freestanding (110)-oriented cubic fluorite CeO₂ (Fm-3m) film 8 cation layers thick, bare surfaces | one-shot HSE06 on r2SCAN+rVV10 orbitals and geometries (remark: not checked against measurements; one-shot gaps come out too wide in this compound; the k-mesh can miss a band edge) | electron affinity (from the bulk band edge, mean of both faces): 1.61 eV
m-HfO₂ (111) slab in vacuum (P21/c, 5 cation layers), bare surfaces | r2SCAN+rVV10 (remark: not checked against measurements; the k-mesh can miss a band edge) | electron affinity (from the bulk band edge, mean of both faces): 2.81 eV